Computed values

| formula | space group | method | E_form [eV/atom] |
|---|---|---|---|
| Hg₂TeS | #166 | PBEsol | -0.03 |
| TiMo | #25 | PBE | -0.08 |
| RuW7 | Im-3m | LDA | 0.09 |
| BaAlPO₃F₂ | #190 | PBEsol | -2.52 |